[r2SCAN] Pd13Te2 (C2/m): bandwidth of hyperbolic dispersion = 0.00 eV, chroma C* = 6.3, perceptual lightness L* = 83, CIE a* = 1, CIELAB b* = 6, lowest of the three principal plasma energies = 3.19 eV